Computed values

amorphous InGaZnO4 of low density (5.53 g/cm³), O atom (bonded to 2 Ga; to 2 Ga and 1 Zn without the defect; 2.57 Å from the defect) at an O vacancy (charge +2; the missing O was bonded to 1 In, 2 Ga and 1 Zn; nearest metals In at 2.4 Å, Ga at 2.5 Å, Zn at 2.5 Å, Ga at 2.7 Å and Ga at 3.3 Å); DFT-r2SCAN (remark: not checked against measurements; a learned potential made the glass; without the cell's charged background, about 0.2 eV higher per unit of positive charge; with the core hole its sign may differ); initial-state ΔBE(O 1s) vs. the O mean in the defect-free film -0.35 eV; initial-state O 1s core-level shift (CLS) from the same atom's binding energy in the pristine structure -0.35 eV